[DFT-PBEsol] NbSbP2O10 in P4mm, (001) plane strained biaxially by -0.8%: volume = 11.6 Å³ per atom
[DFT-PBEsol] BaCuP in I41md: volume = 22.2 Å³ per atom
[DFT-r2SCAN] La4Se5S in Pm: volume = 30.1 Å³ per atom
[DFT-HSE06] Pb2Zn2BiSbF2 in P4mm: volume = 22.5 Å³ per atom